formula; case; functional; remark; C_Q(⁷¹Ga) [MHz]
amorphous InGaZnO4; Ga atom (bonded to 4 O at 1.79 to 1.89 Å), defect-free, quenched sample 1; r2SCAN with semicore states; "such values missed their lab check; a learned potential made the glass"; 17.6